Calculated properties

Calculations on Pb6TeSe3Br4 in P1 with PET-MAD-S 1.6 (machine-learned potential) yield a modulus of rigidity (Hill average) of 7.39 GPa, a polycrystalline Young's modulus (Hill) of 18.68 GPa, a highest Γ-point phonon frequency of the simulation cell of 139.2 cm-1, a formation energy referenced to the C2/m phases of Pb3Te2Br2 and Pb3Se2Br2 of 4.919 meV per atom, a Poisson's ratio νH in the Hill approximation of 0.264 and a speed of sound (longitudinal, polycrystalline) of 1.916 km s⁻¹.
Calculations on Zr2NbCN2 (001) in I4/mmm (13.7 Å film) with PBEsol+DMFT yield a largest persistent d-electron local moment in the paramagnet of 0.105 μ_B, a max. instantaneous d moment of 1.649 μ_B and an effective mass enhancement of 1.047.
With r2SCAN, we obtain for Ba5Ca (010) in Amm2 (4.3 Å film) a mean nearest-neighbour distance of 4.372 Å, a distance between the top and bottom atomic planes of the slab of 2.790 Å and a shortest interatomic distance of 4.229 Å.
With optB86b-vdW, we obtain for CaRuBN (100) in P4/nmm (7.1 Å film) (remark: doubtful: it includes the strain energy of another functional's geometry) a surface energy per unit area of 1.9 J m-2.
Calculations on Zr_Ta in HfTaAg in P4/nmm (1 in 8) with HSE06 yield a near-Fermi-level density of states (DOS, window half-width ≈ 0.4 eV) of 0.641 states/eV per atom.
With HISS, we obtain for a sheet of MgI2 in R-3m (2 layers) a calculated VBM–CBM gap of 5.0 eV.
Calculations on Au5Cu3 (110) in P4/mmm (8.0 Å film) with PBEsol yield a work function of 5.1 eV.
Calculations on neutral V_Mn in post-perovskite MnGeO3 (30-atom cell) with r2SCAN (remark: not the ground state; doubtful: two programs disagree under PBEsol) yield a net spin magnetization integrated over the cell of 23 μ_B.
Calculations on the (100) surface of MgRh2Zn2 in P4/mbm (6.9 Å film) with HSE06 yield a work function of 4.2 eV.
Calculations on neutral V_As in YCu2As2 in P-3m1 (30-atom cell) with rev-vdW-DF2 yield a near-Fermi-level density of states (DOS, window half-width ≈ 0.4 eV) of 0.354 states/eV per atom.
With DD-RSH-CAM, we obtain for neutral S_Se in KBiSSe in R3m (28-atom cell) a calculated maximum bandgap in the neighbourhood of the Fermi energy of 2.045 eV and a calculated energy gap between occupied and unoccupied states of 2.045 eV.
Calculations on W_Ge in Hf5Ge3 in P63/mcm (1 in 12) with r2SCAN yield a lattice parameter a of 7.968 Å, a c of 5.572 Å, an average bond length at the dopant site (11 nearest neighbors) of 2.881 Å and a relative change in mean atomic volume of 0.970 %.
With r²SCAN+SOC, we obtain for Mg2YAu2 (100) in I4/mmm (8.1 Å film) a work function of 3.7 eV.
With HISS+SOC, we obtain for NaSrAs (110) in F-43m (10.1 Å film) an E_vac − E_CBM of 2.4 eV.
With r2SCAN, we obtain for the (100) surface of LaSe2 in Immm (4.3 Å film) a calculated minimum direct energy gap of 1.988 eV.
Calculations on neutral Al_As (next to 6 In) in In2AlAs3 in P-3m1 (24-atom cell, from the pure elements) with HSE06 (remark: doubtful: it includes the strain energy of another functional's geometry) yield an energy of formation of 0.9 eV.